Computed values

We ran DFT-HSE06 on Si substituting for C (next to 3 Ta and 3 V) in TiTa2VC3 in R3m (1 in 12) (remark: doubtful: the average over energy may be far from the value at the Fermi level itself, and can even change the other way) and found that its density of states within about 0.4 eV of the Fermi level is 0.376 states/eV per atom.
When the neutral point defect In_Nb in NbMn4In in F-43m (24-atom cell) is calculated with PBEsol+DMFT, the largest lasting moment of a d shell in the paramagnet is 3.189 μB and the largest instantaneous moment of a d shell is 3.452 μB.